We ran r2SCAN with half a core hole on an O atom (neighbours Ga at 1.91 Å (which has 5 O), Zn at 1.97 Å (4 O), Zn at 2.01 Å (5 O), Zn at 2.06 Å (4 O)) in amorphous oxide with a metal composition of In:Ga:Zn = 2:1:2 (quenched structure 5, no defects, broadening of 1 eV, energy axis shifted so the ZnO peak matches experiment) (remark: such values missed their lab check; a learned potential made the glass) and found that its X-ray absorption onset E_onset at the O K edge (0.25 Mb criterion) is 532.52 eV, its E_centroid (O K-edge XAS, 528–548 eV) is 539.19 eV, its position of the 1st of 3 absorption peaks at the O K edge is 535.6 eV, its O K-edge XAS peak position (peak 2 of 3) is 539.9 eV and its O K-edge absorption peak energy (3rd of 3 peaks) is 544.0 eV.

We ran LAK with a full core hole on r2SCAN geometries on an O atom (neighbours Ga at 1.86 Å (which has 3 O), Zn at 1.99 Å (4 O), In at 2.09 Å (5 O); 2.78 Å from the defect) at an O vacancy (charge 0; the missing O was bonded to 2 Ga and 1 Zn; nearest metals Ga at 1.3 Å, Ga at 1.5 Å, Zn at 3.1 Å, Ga at 3.9 Å and In at 3.9 Å) in underdense amorphous InGaZnO₄ of density 5.24 g/cm³ (1 eV broadening applied, energy calibrant: measured ZnO peak) (remark: such values missed their lab check; a learned potential made the glass) and found that its X-ray absorption onset E_onset at the O K edge (0.25 Mb criterion) is 531.22 eV, its E_centroid (O K-edge XAS, 528–548 eV) is 538.42 eV, its position of the 1st of 2 absorption peaks at the O K edge is 533.8 eV and its O K-edge XAS peak position (peak 2 of 2) is 537.5 eV.

We ran LAK with a full core hole on r2SCAN geometries on an O atom (neighbours Ga at 1.88 Å (which has 4 O), Zn at 1.97 Å (4 O), Zn at 2.01 Å (3 O), Zn at 2.03 Å (4 O); 3.19 Å from the defect) at an O vacancy (charge +2; the missing O was bonded to 2 Ga and 1 Zn; nearest metals Zn at 2.3 Å, Ga at 2.9 Å, Ga at 2.9 Å, Zn at 3.0 Å and Zn at 3.2 Å) in amorphous Ga-Zn oxide (Ga:Zn = 1:5) (1 eV broadening, energy scale calibrated to ZnO's measured peak) (remark: such values missed their lab check; a learned potential made the glass; includes a lasting rearrangement of the glass) and found that its X-ray absorption onset E_onset at the O K edge (0.25 Mb criterion) is 532.21 eV, its E_centroid (O K-edge XAS, 528–548 eV) is 538.69 eV, its position of the 1st of 3 absorption peaks at the O K edge is 533.8 eV, its O K-edge XAS peak position (peak 2 of 3) is 538.3 eV and its O K-edge absorption peak energy (3rd of 3 peaks) is 540.7 eV.

When an O atom (neighbours Ga at 1.82 Å (which has 3 O), Ga at 1.84 Å (4 O); 2.78 Å from the defect) at an O vacancy (charge 0; the missing O was bonded to 1 In and 2 Ga; nearest metals Ga at 1.6 Å, Ga at 1.7 Å, In at 2.0 Å, Ga at 3.0 Å and Ga at 3.3 Å) in amorphous oxide with a metal composition of In:Ga:Zn = 1:4:1 (1 eV broadening applied, energy calibrant: measured ZnO peak) is calculated with LAK with a full core hole on r2SCAN geometries (remark: such values missed their lab check; a learned potential made the glass), the X-ray absorption onset E_onset at the O K edge (0.25 Mb criterion) is 531.30 eV, the E_centroid (O K-edge XAS, 528–548 eV) is 538.38 eV, the position of the 1st of 5 absorption peaks at the O K edge is 532.3 eV, the O K-edge XAS peak position (peak 2 of 5) is 535.4 eV, the O K-edge absorption peak energy (3rd of 5 peaks) is 537.4 eV and the energy position of peak 4 of 5 in the O K-edge X-ray absorption near-edge structure is 541.5 eV.

When an O atom (of a hydroxyl; neighbours Ga at 1.95 Å (which has 5 O), Ga at 1.99 Å (5 O); H at 0.974 Å; 0.97 Å from the defect) at interstitial H (charge +1; as a hydroxyl; nearest metals Ga at 2.5 Å, Ga at 2.5 Å, Ga at 3.3 Å, Zn at 3.4 Å and Ga at 3.5 Å) in amorphous oxide with a metal composition of In:Ga:Zn = 1:3:2 (1 eV broadening applied, energy calibrant: measured ZnO peak) is calculated with r2SCAN with a full core hole (remark: such values missed their lab check; a learned potential made the glass), the X-ray absorption onset E_onset at the O K edge (0.25 Mb criterion) is 533.90 eV, the E_centroid (O K-edge XAS, 528–548 eV) is 539.40 eV, the position of the 1st of 2 absorption peaks at the O K edge is 536.2 eV and the O K-edge XAS peak position (peak 2 of 2) is 544.6 eV.

We ran LAK with a full core hole on r2SCAN geometries on an O atom (neighbours Ga at 1.76 Å (which has 4 O), Ga at 1.83 Å (5 O)) in amorphous Ga2O3 (defect-free, quenched sample 5, 1 eV broadening, energy scale calibrated to ZnO's measured peak) (remark: such values missed their lab check; a learned potential made the glass) and found that its X-ray absorption onset E_onset at the O K edge (0.25 Mb criterion) is 531.01 eV, its E_centroid (O K-edge XAS, 528–548 eV) is 538.27 eV, its position of the 1st of 5 absorption peaks at the O K edge is 534.7 eV, its O K-edge XAS peak position (peak 2 of 5) is 538.3 eV, its O K-edge absorption peak energy (3rd of 5 peaks) is 540.1 eV and its energy position of peak 4 of 5 in the O K-edge X-ray absorption near-edge structure is 542.4 eV.

When an O atom (neighbours Ga at 1.81 Å (which has 3 O), Ga at 1.85 Å (4 O), Zn at 1.92 Å (3 O); 2.54 Å from the defect) at an O vacancy (charge 0; the missing O was bonded to 3 Ga and 1 Zn; nearest metals Ga at 1.6 Å, Ga at 1.7 Å, Ga at 2.1 Å, Zn at 2.4 Å and Ga at 3.1 Å) in non-crystalline Ga-Zn oxide of metal composition Ga:Zn = 1:2 (1 eV broadening applied, energy calibrant: measured ZnO peak) is calculated with LAK with a full core hole on r2SCAN geometries (remark: such values missed their lab check; a learned potential made the glass), the X-ray absorption onset E_onset at the O K edge (0.25 Mb criterion) is 532.35 eV, the E_centroid (O K-edge XAS, 528–548 eV) is 539.05 eV, the position of the 1st of 5 absorption peaks at the O K edge is 534.5 eV, the O K-edge XAS peak position (peak 2 of 5) is 536.7 eV, the O K-edge absorption peak energy (3rd of 5 peaks) is 539.0 eV and the energy position of peak 4 of 5 in the O K-edge X-ray absorption near-edge structure is 542.6 eV.

When an O atom (neighbours Ga at 1.82 Å (which has 4 O), Ga at 1.89 Å (5 O), Ga at 2.00 Å (5 O)) in non-crystalline Ga-Zn oxide of metal composition Ga:Zn = 2:1 (quenched structure 8, no defects, broadening of 1 eV, energy axis shifted so the ZnO peak matches experiment) is calculated with r2SCAN with half a core hole (remark: such values missed their lab check; a learned potential made the glass), the X-ray absorption onset E_onset at the O K edge (0.25 Mb criterion) is 532.36 eV, the E_centroid (O K-edge XAS, 528–548 eV) is 539.79 eV, the position of the 1st of 3 absorption peaks at the O K edge is 534.5 eV, the O K-edge XAS peak position (peak 2 of 3) is 538.1 eV and the O K-edge absorption peak energy (3rd of 3 peaks) is 540.9 eV.

We ran r2SCAN with half a core hole on an O atom (neighbours Zn at 2.01 Å (which has 5 O), In at 2.10 Å (6 O), In at 2.10 Å (5 O), In at 2.27 Å (6 O)) in amorphous oxide with a metal composition of In:Ga:Zn = 5:1:3 (quenched structure 6, no defects, broadening of 1 eV, energy axis shifted so the ZnO peak matches experiment) (remark: such values missed their lab check; a learned potential made the glass) and found that its X-ray absorption onset E_onset at the O K edge (0.25 Mb criterion) is 531.25 eV, its E_centroid (O K-edge XAS, 528–548 eV) is 538.97 eV, its position of the 1st of 4 absorption peaks at the O K edge is 533.1 eV, its O K-edge XAS peak position (peak 2 of 4) is 537.3 eV, its O K-edge absorption peak energy (3rd of 4 peaks) is 540.7 eV and its energy position of peak 4 of 4 in the O K-edge X-ray absorption near-edge structure is 543.4 eV.

We ran r2SCAN with half a core hole on an O atom (neighbours Ga at 1.98 Å (which has 5 O), In at 2.03 Å (4 O), In at 2.16 Å (5 O); 2.78 Å from the defect) at an O vacancy (charge +2; the missing O was bonded to 1 In and 2 Ga; nearest metals In at 2.4 Å, Ga at 2.9 Å, In at 3.3 Å, Ga at 3.4 Å and Ga at 3.5 Å) in non-crystalline In-Ga oxide of metal composition In:Ga = 1:1 (1 eV broadening applied, energy calibrant: measured ZnO peak) (remark: such values missed their lab check; a learned potential made the glass; includes a lasting rearrangement of the glass) and found that its X-ray absorption onset E_onset at the O K edge (0.25 Mb criterion) is 530.61 eV, its E_centroid (O K-edge XAS, 528–548 eV) is 538.55 eV, its position of the 1st of 3 absorption peaks at the O K edge is 532.1 eV, its O K-edge XAS peak position (peak 2 of 3) is 535.4 eV and its O K-edge absorption peak energy (3rd of 3 peaks) is 541.4 eV.

When an O atom (neighbours Zn at 2.00 Å (which has 4 O), In at 2.09 Å (5 O), In at 2.21 Å (6 O), Zn at 2.33 Å (5 O)) in amorphous In-Zn oxide (In:Zn = 1:2) (defect-free, quenched sample 1, 1 eV broadening, energy scale calibrated to ZnO's measured peak) is calculated with LAK with a full core hole on r2SCAN geometries (remark: such values missed their lab check; a learned potential made the glass), the X-ray absorption onset E_onset at the O K edge (0.25 Mb criterion) is 531.30 eV, the E_centroid (O K-edge XAS, 528–548 eV) is 538.31 eV, the position of the 1st of 4 absorption peaks at the O K edge is 533.3 eV, the O K-edge XAS peak position (peak 2 of 4) is 537.5 eV, the O K-edge absorption peak energy (3rd of 4 peaks) is 539.9 eV and the energy position of peak 4 of 4 in the O K-edge X-ray absorption near-edge structure is 545.9 eV.

We ran r2SCAN with a full core hole on an O atom (neighbours Ga at 1.95 Å (which has 5 O), Ga at 2.01 Å (5 O), In at 2.18 Å (6 O), In at 2.42 Å (5 O)) in amorphous oxide with a metal composition of In:Ga:Zn = 2:2:1 (quenched structure 5, no defects, broadening of 1 eV, energy axis shifted so the ZnO peak matches experiment) (remark: such values missed their lab check; a learned potential made the glass) and found that its X-ray absorption onset E_onset at the O K edge (0.25 Mb criterion) is 532.10 eV, its E_centroid (O K-edge XAS, 528–548 eV) is 538.42 eV, its position of the 1st of 2 absorption peaks at the O K edge is 533.7 eV and its O K-edge XAS peak position (peak 2 of 2) is 539.3 eV.

When an O atom (of a hydroxyl; neighbours In at 2.15 Å (which has 6 O), In at 2.16 Å (6 O); H at 0.969 Å; 0.97 Å from the defect) at interstitial H (charge +1; as a hydroxyl; nearest metals In at 2.5 Å, In at 2.6 Å, In at 2.8 Å, Ga at 2.9 Å and In at 3.0 Å) in non-crystalline In-Ga oxide of metal composition In:Ga = 2:1 (1 eV broadening applied, energy calibrant: measured ZnO peak) is calculated with r2SCAN with a full core hole (remark: such values missed their lab check; a learned potential made the glass; includes a lasting rearrangement of the glass), the X-ray absorption onset E_onset at the O K edge (0.25 Mb criterion) is 533.24 eV, the E_centroid (O K-edge XAS, 528–548 eV) is 539.19 eV, the position of the 1st of 3 absorption peaks at the O K edge is 535.8 eV, the O K-edge XAS peak position (peak 2 of 3) is 541.0 eV and the O K-edge absorption peak energy (3rd of 3 peaks) is 546.1 eV.

We ran r2SCAN with half a core hole on an O atom (neighbours Zn at 2.00 Å (which has 5 O), Zn at 2.01 Å (4 O), In at 2.03 Å (4 O), Zn at 2.08 Å (4 O)) in non-crystalline In-Zn oxide of metal composition In:Zn = 1:5 (quenched structure 6, no defects, broadening of 1 eV, energy axis shifted so the ZnO peak matches experiment) (remark: such values missed their lab check; a learned potential made the glass) and found that its X-ray absorption onset E_onset at the O K edge (0.25 Mb criterion) is 531.24 eV, its E_centroid (O K-edge XAS, 528–548 eV) is 538.87 eV, its position of the 1st of 3 absorption peaks at the O K edge is 534.4 eV, its O K-edge XAS peak position (peak 2 of 3) is 538.3 eV and its O K-edge absorption peak energy (3rd of 3 peaks) is 544.6 eV.

We ran LAK with a full core hole on r2SCAN geometries on an O atom (neighbours Zn at 1.92 Å (which has 3 O), Ga at 2.10 Å (5 O), In at 2.10 Å (5 O), In at 2.58 Å (6 O); 3.3 Å from the defect) at an O vacancy (charge 0; the missing O was bonded to 1 In, 1 Ga and 1 Zn; nearest metals Ga at 1.5 Å, In at 1.7 Å, Zn at 2.3 Å, In at 3.2 Å and Zn at 3.4 Å) in amorphous oxide with a metal composition of In:Ga:Zn = 4:2:3 (1 eV broadening applied, energy calibrant: measured ZnO peak) (remark: such values missed their lab check; a learned potential made the glass) and found that its X-ray absorption onset E_onset at the O K edge (0.25 Mb criterion) is 531.53 eV, its E_centroid (O K-edge XAS, 528–548 eV) is 538.15 eV, its position of the 1st of 3 absorption peaks at the O K edge is 533.0 eV, its O K-edge XAS peak position (peak 2 of 3) is 536.2 eV and its O K-edge absorption peak energy (3rd of 3 peaks) is 540.3 eV.

When an O atom (neighbours Ga at 1.75 Å (which has 4 O), Ga at 1.79 Å (5 O)) in non-crystalline Ga-Zn oxide of metal composition Ga:Zn = 5:1 (quenched structure 4, no defects, broadening of 1 eV, energy axis shifted so the ZnO peak matches experiment) is calculated with r2SCAN with half a core hole (remark: such values missed their lab check; a learned potential made the glass), the X-ray absorption onset E_onset at the O K edge (0.25 Mb criterion) is 531.83 eV, the E_centroid (O K-edge XAS, 528–548 eV) is 539.25 eV, the position of the 1st of 3 absorption peaks at the O K edge is 535.3 eV, the O K-edge XAS peak position (peak 2 of 3) is 539.0 eV and the O K-edge absorption peak energy (3rd of 3 peaks) is 544.7 eV.